DFT results

Ca2Cu2BiSb in P-4m2
functional: SevenNet-0 (machine-learned potential)
shear modulus (VRH average): 17.30 GPa
Young's modulus E in the Hill approximation: 46.29 GPa
second-order elastic constant C11: 70.19 GPa
second-order elastic constant C12: 40.46 GPa
second-order elastic constant C13: 32.85 GPa
second-order elastic constant C33: 76.10 GPa

In4Al3Sb7 in R3m, R3m order with 14% unlike pairs
functional: PET-OMat-S (machine-learned potential)
volume: 33.7 Å³/atom

Co2PdPtNi8 in C2/m
functional: r²SCAN
volume: 11.5 Å³/atom

wurtzite InSb in P6_3mc
functional: r²SCAN+D3(BJ)
remark: doubtful: it includes the strain energy of another functional's geometry
total energy with respect to the C2/m structure: -339.4 meV per atom

Zn4CoIr7 in C2
functional: WC
electronic density of states near the Fermi level (within about 0.4 eV): 0.955 states/eV per atom
spin polarization near the Fermi level: 0.07 %
largest local spin magnetic moment μ_spin: 1.446 μ_B

Ga4B3N6Sb in R3m
functional: PET-OMat-S (machine-learned potential)
ΔEf: -0.16 eV/atom

Ta2Mo5 in I4/mmm
functional: r²SCAN
second-order elastic constant C33: 440.0 GPa
second-order elastic constant C44: 90.51 GPa
νH: 0.314
aggregate compressional wave velocity VP: 5.686 km s⁻¹
speed of sound (shear waves, polycrystal): 2.961 km s⁻¹
θD^el: 389.7 K

In2B2Al3Sb7 in R3m
functional: PET-OMat-S+D3(BJ) (machine-learned potential)
volume: 27.4 Å³/atom